Calculated properties

cubic HfO2 (111) slab model (space group P-43m, 5 cation layers, no substrate), 2 H2O adsorbed on each surface per 44 Å² cell
functional: PBEsol on r2SCAN+rVV10 geometries
remark: not checked against measurements
energy of the parent bulk crystal relative to the bulk monoclinic (P21/c) phase: 155.8 meV per cation

isolated slab with 5 metal-atom layers built from bulk ferroelectric Pca21 Hf0.5Zr0.5O2 in the (111) orientation, 3 OH⁻ attached to the positive polar surface and 3 H⁺ to the negative one per 91 Å², 1×2 in-plane supercell, polar c axis, Hf planes alternating with Zr planes
functional: LDA on r2SCAN+rVV10 geometries
remark: not checked against measurements
energy of the parent bulk crystal relative to the bulk monoclinic (P21/c) phase: 43.3 meV per cation

free-standing (100) slab of antipolar orthorhombic (Pbca) ZrO2 with 5 cation layers, 10.1 x 5.3 x 5.1 Å reference cell for hkl, uncovered surfaces
functional: r2SCAN on r2SCAN+rVV10 geometries
remark: not checked against measurements
energy of the parent bulk crystal relative to the bulk monoclinic (P21/c) phase: 39.8 meV per cation